When orthorhombic SnB₄S₇ in Pmn2₁ is calculated with r2SCAN, the calculated electronic band gap is 2.5 eV.
When tetragonal Ni(VO)₂(PO₄)₂·4H₂O in I4/m is calculated with r2SCAN+U, the calculated electronic band gap is 2.2 eV.
We ran r2SCAN on orthorhombic Ba₂La₄CuPtO₁₀ in Cmmm and found that its calculated electronic band gap is 1.5 eV.
When hexagonal Re₃N in P6̄m2 is calculated with r2SCAN, the calculated electronic band gap is 0.0 eV.
When orthorhombic RhPS in Pca2₁ is calculated with r2SCAN, the calculated electronic band gap is 1.6 eV.
We ran r2SCAN on cubic Hg₃S₂F₂ in I2₁3 and found that its calculated electronic band gap is 2.4 eV.
We ran r2SCAN on monoclinic barium carbonate in P2₁/m and found that its calculated electronic band gap is 5.0 eV.
We ran r2SCAN+rVV10 on orthorhombic C₃H₈ON₂ in Fdd2 and found that its calculated electronic band gap is 4.8 eV.